Computed values

| compound | space group | functional | remark | E_form [eV atom⁻¹] |
|---|---|---|---|---|
| Ta3Ti3In2 | I4mm | r2SCAN | - | -0.15 |
| F₆In₂Ti | C2/m | WC | - | -2.73 |
| SnTi₂W | Cmcm | vdW-DF3-opt2 | doubtful: it includes the strain energy of another functional's geometry | -0.27 |
| TaSnSi4CGe5 | R3 | HSE06 | doubtful: it includes the strain energy of another functional's geometry | 0.47 |
| SeSn₂Te | Pmn2₁ | rev-vdW-DF2 | - | -0.37 |
| Ni₂Zn | Immm | r2SCAN-L | - | -0.12 |
| Hg₄SSe₂Te | P-4m2 | PBEsol | - | -0.17 |
| Al₄GaN₈Sc₃ | Cm | MACE-MPA-0+D3(BJ) (machine-learned potential) | - | -1.46 |
| CrFe₂Ru | I4/mmm | MACE-MPA-0 (machine-learned potential) | - | 0.09 |
| TlVF8 | Amm2 | HSE06 | - | -2.37 |
| Al4S4SeTe | C2/m | PBEsol | - | -0.47 |
| Au₅Rh₃ | I-4m2 | PET-OMat-S (machine-learned potential) | - | 0.15 |